Computed values

## gas-phase reaction Zn(NMe2)2 + H2O → Zn(NMe2)(OH) + HNMe2
ωB97M-V//PBE0-D3(BJ) results
remark: not checked against measurements
reaction enthalpy at 298 K: -26.8 kJ/mol
reaction Gibbs energy, Δ_rG, at T = 298 K and p = 1 bar: -36 kJ/mol
reaction Gibbs energy, Δ_rG, at T = 500 K and p = 1 bar: -45 kJ/mol
reaction Gibbs energy, Δ_rG, at T = 700 K and p = 1 bar: -53 kJ/mol